Simulation summary

Y3Ir3Sn [Cmcm, #63], with the lattice vectors of Y3Co3Sn by GGA-PBEsol => N(E) within ~0.4 eV of EF 0.615 states/eV per atom